Calculations on the reaction H2O(g) → OH* + H* (dissociative adsorption) at neighbouring atoms of two dimers in one row (bare Ge and bare Ge) on clean Si(001)-2×1 (2.36 nm² cell) with HSE06-D3(BJ)//r2SCAN+rVV10 (remark: r2SCAN+rVV10 missed its lab check on barriers; a state with two lone dangling bonds may have a lower, spin-polarized form) yield a ΔETS with reactants at infinite separation as reference of 0.34 eV and a reverse barrier height Eb,rev of 1.32 eV.

Calculations on the reaction Hf(MeCp)2Me(OMe) → Hf(MeCp)2(OMe)* + Me* (Hf(MeCp)2Me(OMe) = methoxo(methyl)bis(methylcyclopentadienyl)hafnium) at a full inhibitor layer of (dimethylamino)trimethylsilane (bound by SiMe3(NMe2) → SiC5H14N* + ½ H2; 2.0 per nm²), less one molecule per cell, on clean (110) facet of W (1.48 nm² supercell) with optB88-vdW//r2SCAN+rVV10 (remark: not checked against measurements; from a constrained structure, not a true saddle) yield a ΔE‡ relative to the separated reactants of -1.28 eV, an activation barrier relative to the adsorbed state of 0.34 eV and a shift of the transition-state energy by the inhibitor, inhibited less uninhibited surface, each at its best site of 1.13 eV.

With rev-vdW-DF2//r2SCAN+rVV10, we obtain for the reaction [C4H9O3P]H* + HfCl4 → [C4H9O3P]HfCl3* + HCl at a full inhibitor layer of butylphosphonic acid (bound by BuPO3H2 + H* → PC4H10O3* + H2; 5.1 per nm²), less one molecule per cell, on Si(100)-(2×1), with one H on each dimer atom (1.18 nm² cell) (remark: not checked against measurements; from a constrained structure, not a true saddle; the products lie above the transition state) a ΔE‡ relative to the separated reactants of 0.25 eV.

With ωB97M-V//r2SCAN+rVV10, we obtain for the reaction O-H* + Ru(EtCp)2 → O-Ru(EtCp)* + EtCpH (Ru(EtCp)2 = bis(ethylcyclopentadienyl)ruthenium) at a full inhibitor layer of acetylacetone (enol) (bound by Hacac → C5H7O2* + H*; 0.7 per nm²) on a-SiO2 with an OH site density of 4.1 sites/nm² (1.45 nm² supercell) (remark: not checked against measurements; one patch of a glass that a learned potential made; the slab has a lower form) a ΔE‡ relative to the separated reactants of 1.15 eV, an activation barrier relative to the adsorbed state of 2.27 eV, an energy of the adsorbed products relative to the separated reactants of -0.06 eV and a reaction energy from the separated reactants to the separated products of 1.95 eV.

Calculations on the reaction RuCpEt(CO)2 → Ru(C5H5)Et(CO)* + CO* (RuCpEt(CO)2 = dicarbonyl(cyclopentadienyl)(ethyl)ruthenium) on bare C54-TiSi2(001) (1.57 nm² cell) with RPBE//r2SCAN+rVV10 (remark: r2SCAN+rVV10 missed its lab check on barriers; a higher saddle may lie on the way; other bonds change too; the slab has a lower form) yield a ΔE‡ relative to the separated reactants of 0.18 eV.

Calculations on the reaction Ru(tmm)(CO)3 → Ru(tmm)(CO)2* + CO* (Ru(tmm)(CO)3 = tricarbonyl(trimethylenemethane)ruthenium) at a full inhibitor layer of hexafluoroacetylacetone (enol) (bound by Hhfac → C5HO2F6* + ½ H2; 2.7 per nm²) on bare Cu(111) (1.48 nm² cell) with r2SCAN+rVV10 (remark: not checked against measurements; a higher saddle may lie on the way; from a constrained structure, not a true saddle; the inhibitors move aside, over an unknown barrier) yield a ΔE‡ relative to the separated reactants of 1.54 eV, an activation barrier relative to the adsorbed state of 2.01 eV and a shift of the transition-state energy by the inhibitor, inhibited less uninhibited surface, each at its best site of 2.30 eV.

With rev-vdW-DF2//r2SCAN+rVV10, we obtain for the reaction O-H* + Ru(tmm)(CO)3 → O-Ru(CO)3(tmm·H)* (Ru(tmm)(CO)3 = tricarbonyl(trimethylenemethane)ruthenium) at a full inhibitor layer of acetylacetone (enol) (bound by Hacac + OH* → C5H7O2* + H2O; 2.8 per nm²), less one molecule per cell, on Cu2O(100) with 5.6 bridging OH per nm² (a model of copper's native oxide) (1.43 nm² cell) (remark: not checked against measurements) a ΔE‡ relative to the separated reactants of 0.89 eV, an activation barrier relative to the adsorbed state of 1.41 eV, a shift of the transition-state energy by the inhibitor, inhibited less uninhibited surface, each at its best site of 0.49 eV and an energy of the adsorbed products relative to the separated reactants of 0.27 eV.

Calculations on the reaction O-H* + HfCp(NMe2)3 → O-Hf(C5H5)(NMe2)2* + HNMe2 (HfCp(NMe2)3 = (cyclopentadienyl)tris(dimethylamido)hafnium) at a full inhibitor layer of hexafluoroacetylacetone (enol) (bound by Hhfac + OH* → C5HO2F6* + H2O; 2.5 per nm²), less one molecule per cell, on a-HfO2 with an OH site density of 6.7 sites/nm² (1.19 nm² supercell) with optB88-vdW//r2SCAN+rVV10 (remark: not checked against measurements; from a constrained structure, not a true saddle; one patch of a glass that a learned potential made; the reference layer relaxed to a lower form) yield a ΔE‡ relative to the separated reactants of -0.29 eV, an activation barrier relative to the adsorbed state of 1.03 eV and a shift of the transition-state energy by the inhibitor, inhibited less uninhibited surface, each at its best site of 1.45 eV.

With optB88-vdW//r2SCAN+rVV10, we obtain for the reaction O-H* + MoO2Br2 → O-MoO2Br* + HBr on TiN(111) surface with a full O monolayer at bulk-continuation N sites, one in three O present as O-H (0.93 nm² supercell) (remark: r2SCAN+rVV10 missed its lab check on barriers; the path was followed in a higher electronic state) a ΔE‡ relative to the separated reactants of -0.26 eV.

Calculations on the reaction AlCl3 → AlCl2* + Cl* at a full inhibitor layer of (dimethylamino)trimethylsilane (bound by SiMe3(NMe2) → SiC5H14N* + ½ H2; 1.9 per nm²), less one molecule per cell, on clean (0001) facet of Ru (1.57 nm² supercell) with optB88-vdW//r2SCAN+rVV10 (remark: not checked against measurements; an unconfirmed saddle) yield a ΔE‡ relative to the separated reactants of -2.54 eV, an activation barrier relative to the adsorbed state of 0.08 eV and a shift of the transition-state energy by the inhibitor, inhibited less uninhibited surface, each at its best site of -0.33 eV.

Calculations on the reaction P-O + H2 → P-H + H-O of one molecule with one P-O bond in amorphous Si28B6P4O75 (BPSG, 3 B : 2 P : 14 Si) (minimum over the sampled bonds of this type) with rev-vdW-DF2 on r2SCAN+rVV10 geometries (remark: barely checked against measurements; the glass is a bond-switching model; probably about 0.2 eV too low, to judge by coupled cluster on molecules; a higher saddle may lie on the way; the H passes by way of another atom) yield an ETS (vs. free gas + empty glass) of 1.01 eV.

With rev-vdW-DF2 on r2SCAN+rVV10 geometries, we obtain for the reaction Ga-O + H2 → Ga-H + H-O of one molecule with one Ga-O bond in non-crystalline InGaZnO4 (breaking one 1.84 Å bond picked to give a low-energy product, where the target Ga has 4 bonds to O and the outgoing O has 2 to Ga and 1 to Zn, the breaking one meeting the others at 89° and 96°) (remark: barely checked against measurements; a learned potential made the glass; probably about 0.2 eV too low, to judge by coupled cluster on molecules; the search is unsure in glasses with a metal; reducing the cations instead may be far more favourable; leaves out any barrier to the bond's final parting) an ETS (vs. free gas + empty glass) of 1.59 eV and a transition-state energy above the molecule's lowest state beside the bond of 0.55 eV.

With HSE06-D3(BJ)//r2SCAN+rVV10, we obtain for the reaction Hf(NMe2)4 → Hf(NMe2)3* + NMe2* (Hf(NMe2)4 = tetrakis(dimethylamido)hafnium) at a full inhibitor layer of (dimethylamino)trimethylsilane (bound by SiMe3(NMe2) → SiC4H12N* + CH3*; 0.9 per nm²) on clean, unfunctionalized surface of amorphous Al2O3 (1.11 nm² supercell) (remark: not checked against measurements; an unconfirmed saddle; one patch of a glass that a learned potential made) a ΔE‡ relative to the separated reactants of 0.17 eV and an activation barrier relative to the adsorbed state of 1.47 eV.

With rev-vdW-DF2 on r2SCAN+rVV10 geometries, we obtain for the reaction Si-N + NH3 → Si-NH2 + H-N of one molecule with one Si-N bond in amorphous Si3N4 (at one 1.84 Å bond picked as typical, with the attacked Si bonded to 4 N, and the leaving N to 3 Si at angles of 102° and 118° to the bond) (remark: barely checked against measurements; a learned potential made the glass; other bonds change too; probably about 0.2 eV too low, to judge by coupled cluster on molecules; the highest of 2 saddles; a higher saddle may lie on the way) an ETS (vs. free gas + empty glass) of 2.36 eV.

Calculations on the reaction O-H* + Mo(C6H6)2 → O-Mo(C6H6)(C6H6·H)* on OH-terminated a-WO3 (4.1 OH/nm²) as a model for tungsten native oxide (1.46 nm² supercell) with r2SCAN+rVV10 (remark: this method missed its lab check on barriers; a lower path may exist; a spin crossing wasn't calculated; a structure isn't fully relaxed; one patch of a glass that a learned potential made; the path was followed in a higher electronic state) yield a ΔE‡ relative to the separated reactants of -0.25 eV.

Calculations on the reaction B-N + H2 → B-H + H-N of one molecule with one B-N bond in SiBCN (amorphous, 8 at% H, model formula Si28B24N54C8H10) (one site chosen for a low-lying TS, bond length 1.55 Å, attacked B neighbors: 3 N, leaving N neighbors: 2 B + 1 Si, angles to the bond: 105°, 118°) with PBE0-D3(BJ) on r2SCAN+rVV10 geometries (remark: barely checked against measurements; the glass is a bond-switching model; this glass's gap and easiest reactions may be those of defects; probably about 0.2 eV too low, to judge by coupled cluster on molecules) yield an ETS (vs. free gas + empty glass) of 0.63 eV and a transition-state energy above the molecule's lowest state beside the bond of 0.82 eV.